At the MACE-MPA-0 (machine-learned potential) level, the (001) surface of PdAu3Sn6 (space group P21/c) (4.8 Å film) shows a specific surface energy of 0.43 J/m^2.
According to DFT (PBEsol), a silver-for-iridium substitution (Ag_Ir) (site 5 of 5) in intermetallic Nb₅Ir₇ (space group Pmm2) (1 in 14) has a substitution energy E_sub of 1.61 eV.
At the DFT-LDA level, the (112̄0) surface of CuBiS₂ (copper bismuth sulfide) (space group R3̄m) (10.4 Å film) shows an EA of 4.50 eV.
According to DFT (r2SCAN), Heusler AlRh₂Mn has a magnetic moment of 1.09 μB per atom.
At the DFT (PBEsol) level, a gallium-for-zinc substitution (Ga_Zn) (site 2 of 2) in CdHgZnTe₃ (cadmium mercury zinc telluride) (space group P3m1) (1 in 8) shows a substitution energy E_sub of 0.65 eV.
According to DFT (r2SCAN), Y8TeSeS8 (space group P-1) has an atomic volume of 25.1 Å3/atom.
At the MACE-MPA-0 (machine-learned potential) level, SnSc₄GeO₄ (space group Cmmm) shows a θD^el of 320.6 K.
According to hybrid DFT (HSE06), Cu₃La₄S₄O₄ (space group Fmm2) has an electronic density of states near the Fermi level (within about 0.4 eV) of 0.332 states/eV per atom.